Computed values

LDA predicts that Ba2ScGaO4F2 (I4/mmm) has a mean electronic relative permittivity of 4.128, a long-wavelength refractive index (mean over directions) of 2.032 and a birefringence (extraordinary less ordinary index) of -0.074.

PW91 gives a MoW$_2$(001) slab (I4/mmm, tetragonal) (18.9 Å film) (remark: doubtful: it includes the strain energy of another functional's geometry) a surface energy of 3.97 J/m2.

r2SCAN predicts that a neutral N monovacancy (V$_\text{N}$) (site 3 of 5) in Hf$_5$TaCN$_5$ (P3m1, trigonal) (36-atom cell) has a mean outward shift of the defect site's first shell of neighbours of 0.043 Å and a largest shift of a host atom of 0.071 Å.

PBE predicts that a NiMgO$_2$(11$\bar{2}$0) slab (R$\bar{3}$m, rhombohedral) (7.5 Å film) has a mean distance to the nearest neighbour of 2.032 Å, a distance between the film's outermost nuclei of 5.827 Å and a shortest distance between two atoms of 1.978 Å.

PBE gives a chromium gallium carbide MAX phase(11$\bar{2}$0) slab (7.1 Å film) (remark: doubtful) a work function of 4.00 eV.

r2SCAN gives AlInGa6N8 (Cm) a density of 5.923 g/cm³, a mean distance to the nearest neighbour of 1.943 Å, a lattice constant a of 11.89 Å, a lattice constant b of 3.216 Å, a lattice constant c of 11.16 Å and a β of the conventional cell of 118.0 °.

PBEsol gives a TaHfN$_2$(11$\bar{2}$0) slab (P$\bar{6}$m2, hexagonal) (9.0 Å film) a mean distance to the nearest neighbour of 2.126 Å, a distance between the film's outermost nuclei of 7.558 Å and a shortest distance between two atoms of 2.011 Å.

PBE predicts that a neutral Mo vacancy (site 1 of 2) in WMoN2 (P3m1) (under -2% of biaxial strain in the (0001) plane, 32-atom cell) has a mean outward shift of the defect site's first shell of neighbours of 0.009 Å and a largest shift of a host atom of 0.178 Å.

LDA gives HgCdSTe (P3m1, trigonal) (remark: doubtful) an elastic constant C44 of 11.81 GPa, a Poisson's ratio (Hill average) of 0.384, a longitudinal speed of sound in a polycrystal of 3.229 km/s, a transverse speed of sound in a polycrystal of 1.403 km/s and an elastic Debye temperature of 154.6 K.

LDA gives the (11-20) surface of Zn2SSe (R3m) (3.9 Å film) an electron affinity of 2.99 eV.

TPSS gives rock-salt InN (Fm-3m) (remark: doubtful: the average over energy may be far from the value at the Fermi level itself, and can even change the other way) a density of states within about 0.4 eV of the Fermi level of 0.196 states/eV per atom.

PBE predicts that CaCuO2 (P4/mmm) has a density of states within about 0.4 eV of the Fermi level of 0.180 states/eV per atom.

WC gives the (100) surface of GaPO4 (I-4) (4.9 Å film) an ionization energy of 8.23 eV.

PBEsol+D3(BJ) predicts that Sn$_4$S$_6$TeSe (R3m, rhombohedral) (remark: doubtful: the gap is so narrow that the bands may be inverted) has a hole mass (harmonic mean over directions) of 0.827 m_e.

r2SCAN gives Sb substituting for Nb in TaNbC2 (P-6m2) (1 in 8) (remark: doubtful) a density of states within about 0.4 eV of the Fermi level of 0.323 states/eV per atom.

SevenNet-0 (machine-learned potential) predicts that Pb2ZrHfO6 (I4/m) has a formation energy of -2.53 eV/atom.

PBEsol gives a marcasite-type chromium diantimonide(010) slab (6.9 Å film) (remark: not the ground state) a work function of 4.58 eV.

r²SCAN+D3(BJ)-ATM predicts that SrKCO$_3$F (P$\bar{6}$m2, hexagonal) has a formation energy of -2.64 eV/atom.

PET-OMat-S (machine-learned potential) gives a ZnMn$_2$S$_3$(001) slab (Immm, orthorhombic) (5.3 Å film) (remark: not the ground state) a surface energy of 0.79 J/m2.

PBEsol predicts that a zinc silicon nitride(11$\bar{2}$0) slab (P3m1, trigonal) (4.6 Å film) has a calculated band gap of 1.19 eV.

PBEsol gives Sb substituting for Sn in SiSn (F-43m) (1 in 16) a lattice constant a of 6.010 Å, a mean distance from the doped site to its 4 nearest neighbours of 2.633 Å and a change in volume per atom of 0.671 %.

r2SCAN predicts that a 2D slab of α-platinic oxide (P$\bar{3}$m1, trigonal) (4 layers) has an electron affinity of 5.56 eV.

PBE predicts that a neutral C monovacancy (V$_\text{C}$) (next to 2 C) in carborundum (Amm2, orthorhombic) (under +3% of biaxial strain in the (001) plane (on the ordered crystal's own axes), 32-atom cell, Si-rich) (remark: doubtful: it includes the strain energy of another functional's geometry) has a formation energy of 1.92 eV.

PBEsol gives a Ni$_2$PdFe(100) slab (I4/mmm, tetragonal) (7.3 Å film) a mean distance to the nearest neighbour of 2.476 Å, a distance between the film's outermost nuclei of 5.613 Å and a shortest distance between two atoms of 2.449 Å.